DFT results

formula & system & functional & remark & In 3d binding energy relative to the average for indium in the defect-free film [eV] \\
\hline
amorphous phase of In-Ga-Zn-O with 4:1:1 cation stoichiometry & In atom (neighbours O at 2.06, 2.12, 2.15, 2.17 and 2.23 Å; nearest metal In at 3.16 Å; 3.5 Å from the defect) at interstitial H (charge +1; as a hydroxyl; nearest metals In at 2.6 Å, In at 2.6 Å, In at 2.7 Å, In at 3.2 Å and In at 3.5 Å) & HSE06 ΔSCF on r²SCAN geometries & not checked against measurements; a learned potential made the glass; the structure isn't a minimum in HSE06; without the cell's charged background, about 0.2 eV higher per unit of positive charge & 0.10 \\